Calculated properties

I/4H-SiC(11-20) at 1.9 I per nm², starting from the bare surface, A = 1.07 nm² per surface cell
functional: r²SCAN+rVV10
remark: from a provisional projection
back-bond strength as mean ICOHP before modification, C–Si bonds that stay intact at surface C bonding to 1 added I: -8.53 eV
avg. ICOHP (C–Si back bonds, intact), after modification, surface C bound to 1 added I: -7.08 eV

initially clean Si(111)-(2×2) adatom–rest-atom surface after adsorption of 1.3 I atoms per nm², A = 1.53 nm² per surface cell
functional: r²SCAN+rVV10
remark: a rebuilt layer, which a real surface needn't reach; from a provisional projection
⟨ICOHP⟩ of intact Si–Si back bonds, before modification, surface Si sites taking up 1 added I: -5.26 eV
back-bond strength as mean ICOHP after modification, intact Si–Si bonds of surface Si bonded to 1 added I: -5.40 eV